First-principles data

According to ωB97X-D3(BJ), gaseous TeI2 (name: tellurium diiodide) has a Te-I distance (center to ligand) of 2.639 Å and a I-Te-I angle of 99 degrees.